Calculated properties

* SrPt2Bi2 (P21/m): r2SCAN net magnetic moment μ 0.00 μ_B/atom
* Ge5Pt2 (No. 15), boron interstitial: r2SCAN E_bind (single B interstitial) -1.54 eV, volume occupied by a single inserted B atom 11.9 Å^3, Δμ_tot of the cell upon incorporation of a single B atom 0.00 Bohr magnetons